Computed values

| compound | system | method | remark | result |
|---|---|---|---|---|
| amorphous In-Ga mixed oxide with a molar In-to-Ga ratio of 3:1 | O atom (bonded to 2 In and 1 Ga; 2.42 Å from the defect) at interstitial H (charge -1; as a hydroxyl; nearest metals Ga at 2.5 Å, In at 2.6 Å, In at 2.9 Å, Ga at 3.0 Å and In at 3.1 Å) | DFT-r2SCAN | such values missed their lab check; a learned potential made the glass; metals trap two of the electrons, and in HSE06 such forms are almost never as stable as charge +1 | oxygen-17 quadrupolar coupling C_Q 4.47 MHz; EFG tensor asymmetry 0.57 |
| amorphous InGaZnO4 (cooled at 3 K/ps) | Zn atom (neighbours O at 1.94, 2.00, 2.04 and 2.14 Å; H at 1.66 Å; nearest metal Ga at 2.80 Å; 1.66 Å from the defect) at interstitial H (charge 0; as H on metal; nearest metals Zn at 1.7 Å, Ga at 2.2 Å, Ga at 2.7 Å, In at 2.9 Å and Zn at 3.2 Å) | DFT-r2SCAN | a learned potential made the glass; the isotropic part lacks core polarization; this form is never the stable one in HSE06 | isotropic ⁶⁷Zn hyperfine coupling constant -40.1 MHz; smallest-magnitude ⁶⁷Zn A-tensor principal component -18.1 MHz; intermediate-magnitude ⁶⁷Zn A-tensor principal component -40.9 MHz; ⁶⁷Zn hyperfine tensor eigenvalue of greatest magnitude -61.3 MHz |
| Al(N(CH₃)₂)Cp* → Al(N(CH₃)₂)* + Cp* on Al/Rh-terminated RhAl(110) (* = adsorbed) | - | optB88-vdW//rev-vdW-DF2 | the same calculation in rev-vdW-DF2 missed its lab check; no saddle, and the path may rise further | Ea along the proposed path (from the adsorbed reactant) 0.23 eV |
| free-standing Hf₀.₅Zr₀.₅O₂ slab (parent phase: tetragonal P42/nmc, orientation: (101), cation layers: 3) | indexed on a 3.6 × 3.6 × 5.2 Å cell, Hf and Zr in alternate planes, in-plane lattice relaxed, with areas as cut, bare | r²SCAN on r²SCAN+rVV10 geometries | not checked against measurements; the film left that phase as it relaxed, and what it became depends on the search | slab energy in excess of the bulk crystal divided by the total area of both surfaces 1.037 J m-2; excess energy over the monoclinic bulk crystal (space group P21/c) 600.6 meV per cation; magnitude of the vacuum potential step across the slab 0.02 eV |